First-principles data

Formula, Symmetry, Case, Theory, Remark, ΔE_f [eV]
Al₂Cu₅V, "Pmmm, No. 47", "neutral copper monovacancy (v_Cu) (next to 4 Al, 2 Cu and 2 V), 32-atom supercell, referenced to the pure elements", PET-OMat-S (machine-learned potential), -, 0.9
Ag₂RaS₄Sn, "I222, No. 23", "neutral antisite tin on the sulfur sublattice (Sn_S), 32-atom supercell, referenced to the pure elements", HSE06, doubtful: it includes the strain energy of another functional's geometry, 3.4
CrSnO2, P63/mmc, "neutral Cr interstitial, 32-atom cell, from the pure elements", r2SCAN, -, 2.9
Hf6TiC5N2, Cm, "neutral N vacancy (next to 3 Hf and 3 Ti), 42-atom cell, from the pure elements", r2SCAN, doubtful, 2.9
SbSiV, "P4/nmm, No. 129", "neutral antisite silicon on the antimony sublattice (Si_Sb), 24-atom supercell, referenced to the pure elements", PET-MAD-S 1.6 (machine-learned potential), -, 0.1
Al7P3As3Sb, Imm2, "neutral P vacancy (site 1 of 3), 28-atom cell, from the pure elements", r2SCAN, -, 4.3
Cl₆In₂RbY, "R3, No. 146", "neutral native yttrium interstitial (Yᵢ), 30-atom supercell, referenced to the pure elements", HSE06, doubtful: it includes the strain energy of another functional's geometry, 0.1
ordered Ga₀.₇₅Al₀.₂₅Sb, "C222₁, No. 20", "neutral gallium monovacancy (V_Ga) (site 2 of 2), 32-atom supercell, referenced to the pure elements", SevenNet-0 (machine-learned potential), -, 1.1
Hf2Zr2C3, P-1, "neutral C vacancy (next to 4 Hf and 2 Zr), 28-atom cell, from the pure elements", HSE06, doubtful: it includes the strain energy of another functional's geometry, 2.0
Zr5N5O2, C2/m, "neutral N vacancy (5-fold site), 36-atom cell, from the pure elements", PBEsol, -, 3.3
Zr2RuZn3, R-3m, "neutral Zr-on-Zn antisite, 24-atom cell, from the pure elements", HSE06, doubtful: it includes the strain energy of another functional's geometry, 0.6
In5GaAl2As8, Pm, "neutral In interstitial, 32-atom cell, from the pure elements", r2SCAN+D3(BJ)-ATM, doubtful: it includes the strain energy of another functional's geometry, 2.4
Ti3Hf2C2N3, Imm2, "neutral Hf-on-Ti antisite (site 1 of 3), 50-atom cell, from the pure elements", PET-OMat-S (machine-learned potential), -, -0.3
FeO₆RaTe, "P312, No. 149", "neutral oxygen monovacancy (V_O), 27-atom supercell, referenced to the pure elements", PBEsol, doubtful: the cell isn't fully relaxed, 2.6
PtNi2Cu3Al6, P4mm, "neutral Al vacancy (site 1 of 6), 48-atom cell, from the pure elements", HSE06, doubtful: it includes the strain energy of another functional's geometry, 2.0
ordered In₀.₂Al₀.₈Sb, "I4̄m2, No. 119", "neutral native aluminum interstitial (Alᵢ), 30-atom supercell, referenced to the pure elements", SOGGA, doubtful: it includes the strain energy of another functional's geometry, 1.8